DFT results

Q: What does LMBJ give for InAlS2Se in Cmc21 (+3% biaxial strain in the (010) plane)?
A: The conduction-band effective mass is 0.38 m0.